Relaxed structures from a DFT study of Ag on Si's site in SiC (P63mc); 4H polytype, on the Si site with 4 C at 1.88 to 1.89 Å

They can include metastable forms, forms that only their symmetry keeps from distorting, and reference structures, such as a clean host or a free molecule. Many lattices were held, and may come from another functional. Learned potentials proposed many of the starting structures, and made any amorphous part.

A supercell with the defect (1 Ag, 80 C and 79 Si atoms, charge -3), relaxed in r2SCAN:
160
Lattice="-6.1558 10.6622 0 7.6948 -2.6655 -10.0772 -12.3116 -5.3311 0" pbc="T T T"
Si 0.002 0 -10.075
Ag -3.07 5.338 -9.99
C -6.158 -5.325 -8.187
C -3.085 -5.334 -8.189
C -7.698 -2.667 -8.188
C -4.616 -2.662 -8.194
C -1.535 -2.666 -8.191
C 1.541 -2.666 -8.187
C 4.62 -2.664 -8.184
C -9.228 -0.002 -8.184
C -6.158 -0.005 -8.188
C -3.074 0.005 -8.19
C 0.004 0.003 -8.183
C 3.076 -0.003 -8.191
C -10.774 2.664 -8.185
C -7.696 2.665 -8.193
C -4.619 2.664 -8.191
C -1.536 2.667 -8.186
C 1.537 2.668 -8.188
C -6.158 5.33 -8.192
C 0.005 5.332 -8.181
C -3.076 5.33 -7.849
Si -4.621 -6.222 -7.559
Si -6.155 -3.552 -7.559
Si -3.075 -3.554 -7.564
Si 0.012 -3.562 -7.565
Si -7.694 -0.89 -7.555
Si -4.612 -0.884 -7.562
Si -1.536 -0.887 -7.563
Si 1.536 -0.901 -7.56
Si 4.614 -0.899 -7.563
Si -9.234 1.778 -7.559
Si -6.147 1.782 -7.566
Si -3.077 1.794 -7.563
Si -0.011 1.781 -7.559
Si 3.07 1.772 -7.563
Si -7.687 4.447 -7.567
Si 1.532 4.449 -7.559
Si -0.009 7.103 -7.557
Si -4.607 4.449 -7.539
Si -1.549 4.45 -7.534
Si -3.077 7.095 -7.535
C -7.699 -6.215 -5.669
C -9.24 -3.558 -5.671
C -6.155 -3.551 -5.671
C -3.078 -3.553 -5.675
C -10.764 -0.889 -5.657
C -7.694 -0.891 -5.664
C -4.615 -0.886 -5.674
C -1.54 -0.888 -5.668
C 1.533 -0.886 -5.659
C -12.314 1.777 -5.652
C -9.235 1.777 -5.66
C -6.161 1.776 -5.672
C -3.079 1.788 -5.665
C 0 1.773 -5.657
C -10.777 4.443 -5.666
C -7.7 4.44 -5.672
C -6.149 7.103 -5.666
C -4.654 4.423 -5.625
C -1.501 4.424 -5.619
C -3.078 7.15 -5.621
Si -3.079 5.331 -5.082
Si -6.163 -5.329 -5.043
Si -7.699 -2.672 -5.043
Si -4.614 -2.662 -5.029
Si -1.532 -2.672 -5.045
Si -12.305 -0.004 -5.021
Si -9.228 -0.001 -5.032
Si -6.152 0.004 -5.044
Si -3.08 0.011 -5.045
Si -0.004 -0.002 -5.034
Si 3.074 -0.003 -5.039
Si -13.855 2.674 -5.024
Si -10.775 2.668 -5.032
Si -7.693 2.668 -5.038
Si -4.625 2.666 -5.027
Si -1.534 2.666 -5.023
Si 1.537 2.664 -5.036
Si -9.23 5.332 -5.045
Si -6.161 5.325 -5.027
Si -4.615 8.001 -5.023
C -9.24 -5.335 -3.151
C -7.708 -2.678 -3.177
C -4.617 -2.665 -3.158
C -6.151 0.01 -3.177
C -3.081 0.012 -3.175
C -7.693 2.666 -3.152
C -12.325 5.327 -3.176
C -9.221 5.33 -3.177
C -3.077 5.33 -3.161
C -7.687 7.987 -3.176
C -10.777 -2.667 -3.149
C -12.301 0.006 -3.134
C -9.228 -0.001 -3.143
C -0.008 -0.005 -3.143
C -13.844 2.667 -3.137
C -10.768 2.671 -3.143
C -4.617 2.66 -3.141
C -1.54 2.659 -3.137
C -6.159 5.333 -3.14
C -4.623 7.998 -3.137
Si -10.779 -4.447 -2.515
Si -7.691 -4.442 -2.524
Si -12.314 -1.777 -2.513
Si -9.228 -1.784 -2.507
Si -6.173 -1.77 -2.511
Si -3.06 -1.767 -2.51
Si -13.854 0.886 -2.519
Si -10.764 0.895 -2.507
Si -7.68 0.887 -2.506
Si -4.615 0.877 -2.519
Si -1.55 0.882 -2.5
Si -15.389 3.55 -2.514
Si -12.309 3.562 -2.502
Si -9.226 3.567 -2.506
Si -6.154 3.554 -2.515
Si -3.08 3.555 -2.52
Si -10.773 6.201 -2.511
Si -7.701 6.225 -2.519
Si -4.615 6.216 -2.52
Si -6.165 8.877 -2.501
C -6.382 -1.655 -0.734
C -2.843 -1.643 -0.732
C -10.777 5.963 -0.731
C -10.777 -4.445 -0.622
C -12.32 -1.763 -0.621
C -9.28 -1.786 -0.617
C -13.859 0.874 -0.622
C -10.767 0.895 -0.617
C -7.696 0.919 -0.615
C -4.615 0.886 -0.628
C -1.524 0.93 -0.61
C -15.376 3.55 -0.62
C -12.334 3.519 -0.614
C -9.204 3.539 -0.615
C -6.152 3.557 -0.62
C -3.084 3.554 -0.622
C -13.855 6.215 -0.633
C -7.692 6.222 -0.627
C -4.612 6.218 -0.621
C -6.111 8.875 -0.611
Si -13.85 -2.65 0
Si -10.791 -2.665 -0.001
Si -7.688 -2.65 -0.02
Si -12.307 0.007 -0.005
Si -9.223 -0.003 -0.007
Si -6.163 -0.026 -0.017
Si -3.065 -0.017 -0.013
Si -13.85 2.649 -0.001
Si -16.911 2.666 0
Si -10.764 2.679 -0.005
Si -4.62 2.652 -0.007
Si -15.381 5.334 -0.007
Si -12.292 5.33 -0.018
Si -9.257 5.337 -0.016
Si -6.166 5.338 -0.006
Si -3.084 5.322 -0.001
Si -7.701 8.015 -0.012
Si -6.163 10.656 -0.003
